1. bilayer of α-In2Se3-type Al2Te3 (fourfold side up) on α-In2Se3-type Al2Te3 (fourfold side down) in AbBcA CaBbC stacking, atomic planes listed from the bottom, A/B/C for anions and a/b/c for cations: optB86b-vdW (remark: not checked against measurements) VBM relative to the vacuum level above -4.358 eV, CBM energy referenced to the top-surface vacuum level -3.658 eV